DFT results

Crystal	Space group	System	Functional	Result
1T-FeCl2	P-3m1	on the lattice of FeBr2	rev-vdW-DF2	avg. NN distance rNN 2.505 Å; average distance from the Cl site to its 3 nearest neighbors 2.505 Å
InAl2P3	Pmm2	-3.6% biaxial strain in the (010) plane, other dimensions held	DFT-PBE	avg. NN distance rNN 2.358 Å; shortest center-to-vertex distance in the Al coordination polyhedron 2.319 Å; longest Al–neighbour distance in the first coordination sphere 2.363 Å
InGaAs2	P3m1	+3% biaxial strain in the (11-20) plane, other dimensions held	DFT-PBE	avg. NN distance rNN 2.610 Å; shortest center-to-vertex distance in the As coordination polyhedron 2.567 Å; longest As–neighbour distance in the first coordination sphere 2.750 Å
Ni3ISn2N	No. 160	uniaxially strained by -1.5% along [1-100], zero transverse strain	DFT-PBEsol	avg. NN distance rNN 2.094 Å; shortest center-to-vertex distance in the Sn coordination polyhedron 2.254 Å; longest Sn–neighbour distance in the first coordination sphere 2.715 Å
YScIn2N4	No. 139	strained +1.5% in shear between [001] and [100]	DFT-PBE	avg. NN distance rNN 2.326 Å; shortest center-to-vertex distance in the Sc coordination polyhedron 2.268 Å; longest Sc–neighbour distance in the first coordination sphere 2.364 Å
H2MgO2	C2/m	on the lattice of H2MnO2	rVV10	avg. NN distance rNN 1.214 Å; average distance from the Mg site to its 6 nearest neighbors 2.178 Å
W2MoS3Se3	-	2D sheet, uniaxially strained in-plane by +2.4%, normal to a shortest lattice vector, remaining dimensions unchanged	DFT-PBEsol	avg. NN distance rNN 2.440 Å; thickness excluding van der Waals radii 3.389 Å; shortest center-to-vertex distance in the W coordination polyhedron 2.398 Å; longest W–neighbour distance in the first coordination sphere 2.550 Å
Mg2Cd2SSeTe2	No. 25	biaxially strained by +1% in the (001) plane, cell otherwise fixed	DFT-r2SCAN	avg. NN distance rNN 2.630 Å; shortest center-to-vertex distance in the Mg coordination polyhedron 2.522 Å; longest Mg–neighbour distance in the first coordination sphere 2.793 Å